Calculated properties

Q: What does GGA-PBEsol give for EuAg4Au (Cmmm)?
A: The average distance d_avg from Ag to the 6 nearest atoms is 2.782 Å.